Within r2SCAN with HSE06 band edges, the V_Si defect in 9R-barium metasilicate (growth environment most conducive to this defect, lattice site 6c (0, 0, 0.38)) is found to have a ΔH_f (E_F = E_VBM + E_g/2) of -2.60 eV.
The O_i defect in Ba3Ti2O7 (Fmm2) (in the growth limit that most favours this defect) was studied in r2SCAN with HSE06 band edges, where its ΔH_f (E_F = E_VBM + E_g/2) equals 2.04 eV.
Within r2SCAN+rVV10 with HSE06 band edges, Bi vacancy in Bi3InSe6 (R3m) (site 3a at 0 0 0, in the growth that favours it most) is found to have a ΔH_f (E_F = E_VBM + E_g/2) of 0.69 eV.
The Zn_Hg defect in Mg2HgZnSe4 (I-42m) (in the growth limit that most favours this defect) was studied in r2SCAN+rVV10 with HSE06 band edges, where its ΔH_f (E_F = E_VBM + E_g/2) equals 0.07 eV.
Within r2SCAN+rVV10 with HSE06 band edges, the V_Bi defect in RbBi5Te8 (C2/m) (4i site, fractional coordinates 0.2, 0, 0.85, growth regime where this defect forms most readily) (remark: further charges may be stable) is found to have a ΔH_f (E_F = E_VBM + E_g/2) of 0.74 eV.
Within r2SCAN with HSE06 band edges, Li on Cd's site in Ag4CdSi2S7 (Cc) (in the growth that favours it most) is found to have a ΔH_f (E_F = E_VBM + E_g/2) of -0.43 eV.
Within r2SCAN with HSE06 band edges, the Zr_Lu defect in LuGG garnet (in the growth limit that most favours this defect) (remark: further charges may be stable) is found to have a ΔH_f (E_F = E_VBM + E_g/2) of -0.48 eV.
The V_P defect in ordered Ga0.5Al0.5P (R3m) (Wyck. 3a, frac. coords. 0 0 0.62, most defect-favoring growth limit) was studied in r2SCAN with HSE06 band edges (remark: further charges may be stable), where its ΔH_f (E_F = E_VBM + E_g/2) equals 3.01 eV.